Crystal	Symmetry	System	Theory	Remark	Result
Al5PAs3Sb	R3m	-	vdW-DF3-opt2	-	ΔHf -0.43 eV atom⁻¹
Mg3 Os1 Sc2	P4/mmm, tetragonal	-	MACE-MPA-0 (machine-learned potential)	-	mean atomic volume 21.5 Å³ per atom
Ge1 Mg2 Si1 Sr2	P4mm, tetragonal	-0.75% uniaxial strain along [110]	HSE	without LO-TO splitting	top zone-centre optical mode 301 cm-1
Bi1 In2 Sb1 Te6	Pm, monoclinic	-	LDA	-	near-Fermi-level density of states (DOS, window half-width ≈ 0.2 eV) 0.153 states/eV per atom
Hg2Cd2Se3Te	Pm	+1.5% biaxial strain in the (100) plane, other dimensions held	Stillinger-Weber (force field)	without LO-TO splitting	top zone-centre optical mode 233 cm-1
B3N2P	I-4m2	+1.5% uniaxial strain along [100]	GGA-PBEsol	-	lowest ω_opt(Γ) (< 0 if imaginary) 346.3 cm-1; lattice thermal conductivity (κxx + κyy + κzz)/3 at 300 K 172.0 W/m-K; 300 K lattice thermal conductivity (LTC) transverse to the c axis 196.6 W/m-K; orientation-averaged phonon thermal conductivity at 300 K for isotopically pure material 188.2 W/m-K
V3 W5	Im-3m, cubic	-	GGA-PBEsol	-	near-Fermi-level density of states (DOS, window half-width ≈ 0.2 eV) 0.529 states/eV per atom; Voigt–Reuss–Hill shear modulus 108.0 GPa; Young's modulus (Voigt–Reuss–Hill average) 287.0 GPa; elastic stiffness coefficient c11 455.6 GPa; elastic stiffness coefficient c12 191.3 GPa; elastic stiffness coefficient c44 94.31 GPa
NiAs-type TiAs	P6_3/mmc, hexagonal	at 8 GPa	HSE	-	mean atomic volume 16.4 Å³ per atom
ZrTiV2O8	P1	-	r²SCAN	-	ΔHf -3.03 eV atom⁻¹
Al1 In2 Lu1 S6	R3, rhombohedral	-	r2SCAN+SOC	-	electron effective mass 0.26 m_e
BaScO3	Pm-3m	-	PET-OMAD-S (machine-learned potential)	-	mean atomic volume 14.2 Å³ per atom
Br4 Ca1 Cl2 Li2 Mg1	P1, triclinic	-	r²SCAN	-	mean atomic volume 24.8 Å³ per atom